Y2Ni2Zn [Immm], under +0.75% shear between [100] and [010] by LDA -> DOS within ~0.2 eV of E_F 0.662 states/eV per atom, strain energy per atom 0.164 meV per atom, τ_shear 0.414 GPa
Hf3Fe [Pm-3n] by r²SCAN (remark: not the ground state) -> DOS within ~0.2 eV of E_F 1.111 states/eV per atom, spin polarisation of the electronic states near the Fermi level 4.14 %, modulus of rigidity (Hill average) 28.71 GPa, polycrystalline Young's modulus (Hill) 79.32 GPa, single-crystal elastic constant C11 140.7 GPa, single-crystal elastic constant C12 97.01 GPa
Mg2LuWO6 [C2/m] by OFR2 -> DOS within ~0.2 eV of E_F 0.490 states/eV per atom
ScRh4In3 [R-3m], under +4.5% shear between [1-100] and [0001] by r²SCAN (remark: doubtful: the average over energy may be far from the value at the Fermi level itself, and can even change the other way) -> DOS within ~0.2 eV of E_F 0.464 states/eV per atom
BaNi3 [R-3m], biaxially strained by -1.5% in the (0001) plane by TM -> DOS within ~0.2 eV of E_F 0.861 states/eV per atom, average electron speed at the Fermi level 2.953 10⁵ m/s
TaCo [Pm-3m], (001) in-plane biaxial strain of -3%, no out-of-plane cell relaxation by LDA (remark: not the ground state) -> DOS within ~0.2 eV of E_F 1.367 states/eV per atom, average electron speed at the Fermi level 3.944 10⁵ m/s, highest spin magnetic moment among all atomic sites 0.000 Bohr magnetons, strain energy per atom 40.39 meV per atom, half-trace of the in-plane stress tensor (compression negative) -17.25 GPa
YIr2In [P63/mmc], using the YNi2In cell parameters by r²SCAN -> DOS within ~0.2 eV of E_F 1.047 states/eV per atom
IrAuCu4 [Pmmm] by PBEsol -> DOS within ~0.2 eV of E_F 0.720 states/eV per atom
CoNiSi2 [Pmc21], +0.5% biaxial strain in the (001) plane by PBEsol -> DOS within ~0.2 eV of E_F 0.337 states/eV per atom, strain energy per atom 0.550 meV per atom, half-trace of the in-plane stress tensor (compression negative) 1.470 GPa
Hf4Pd3Au [Pm] by HSE06 -> DOS within ~0.2 eV of E_F 0.521 states/eV per atom
NbRu3 [I4/mmm] by r²SCAN -> DOS within ~0.2 eV of E_F 1.009 states/eV per atom, average electron speed at the Fermi level 4.618 10⁵ m/s
Ga3BAs4 [P3m1] by PBEsol -> DOS within ~0.2 eV of E_F 0.026 states/eV per atom
TiNb2Si2C5 [P3m1], using the ZrNb2Si2C5 cell parameters by r²SCAN -> DOS within ~0.2 eV of E_F 0.363 states/eV per atom
YPt2B2C [I4/mmm], +1% uniaxial strain along [001] by rev-vdW-DF2 -> DOS within ~0.2 eV of E_F 0.363 states/eV per atom
Hf3C2 [P4/mbm], using the Hf3B2 cell parameters by r²SCAN -> DOS within ~0.2 eV of E_F 0.684 states/eV per atom
TaSn [F-43m] by LDA (VWN) -> DOS within ~0.2 eV of E_F 1.234 states/eV per atom, average electron speed at the Fermi level 2.713 10⁵ m/s
CuSb [P21/m], 2 GPa by HSE06 -> DOS within ~0.2 eV of E_F 0.320 states/eV per atom, average electron speed at the Fermi level 11.67 10⁵ m/s
PdNi2Si2 [I4/mmm], 6 GPa by WC -> DOS within ~0.2 eV of E_F 0.592 states/eV per atom
PtPd2Au [P4/mmm], biaxially strained by +3% in the (001) plane by PBEsol -> DOS within ~0.2 eV of E_F 1.447 states/eV per atom, average electron speed at the Fermi level 2.748 10⁵ m/s, half-trace of the in-plane stress tensor (compression negative) 3.511 GPa
TiIrCo4 [F-43m], uniaxially strained by -1.2% along [001] by r²SCAN (remark: doubtful) -> DOS within ~0.2 eV of E_F 0.738 states/eV per atom, spin polarisation of the electronic states near the Fermi level -29.88 %, highest spin magnetic moment among all atomic sites 1.909 Bohr magnetons
Fe2AgMg3 [P4/mmm] by HSE03 -> DOS within ~0.2 eV of E_F 0.388 states/eV per atom, spin polarisation of the electronic states near the Fermi level -33.77 %, highest spin magnetic moment among all atomic sites 3.285 Bohr magnetons
LaPtGa2 [Cmmm], biaxially strained by -4.5% in the (010) plane by HSE06 -> DOS within ~0.2 eV of E_F 0.366 states/eV per atom
Y2Cu2S [P-6m2] by r²SCAN -> DOS within ~0.2 eV of E_F 0.549 states/eV per atom
CuAuNiSn2 [P3m1] by SG4 -> DOS within ~0.2 eV of E_F 0.329 states/eV per atom